[r2SCAN+rVV10] alpha-Cu3V2O8, Ru dopant on a Cu site (5-fold site), 1 in 6: net spin moment of the cell = 5 μB, largest spin moment on one atom = 0.901 μB
[r2SCAN] Nb1 O8 V2 W1 [Cm, No. 8], Cl dopant on an O site (site 4 of 8), 1 in 24: density of states within about 0.4 eV of the Fermi level = 0.238 states/eV per atom, spin polarisation near the Fermi level = 81.80 %, net spin moment of the cell = 15.99 μB, largest spin moment on one atom = 1.957 μB
[HSE06] Ca2In8Ga [Cmmm], Ge substituting for In (site 3 of 3), 1 in 24: substitution energy = 0.5 eV
[HSE06] Ba2 O22 Ti13 [Cmce, No. 64] (remark: doubtful: the cell isn't fully relaxed): formation energy = -3.1 eV/atom
[r2SCAN] Co7 Pt6 [R-3m, No. 166], (10-11)-oriented surface, 8.1 Å film: mean distance to the nearest neighbour = 2.466 Å, distance between the film's outermost nuclei = 7.316 Å, shortest distance between two atoms = 2.306 Å
[HSE06] F2 Ni1 Pt1 [R-3m, No. 166], (11-20)-oriented surface, 7.0 Å film: ionization potential = 4.6 eV
[TPSSh] C1 Si6 Sn1 [P1, No. 1], neutral C-site vacancy, 32-atom cell: calculated widest gap near the Fermi level = 0.414 eV, calculated gap between filled and empty levels = 0.414 eV
[r2SCAN+D3(BJ)] Cu2 In1 Sn1 [Pmmn, No. 59]: volume = 18 Å³/atom